With r2SCAN+D3(BJ), we obtain for tellurium on the copper site (Te_Cu) in orthorhombic CuGeO3 (1 in 8) (remark: not the ground state) a substitution energy of 2.34 eV.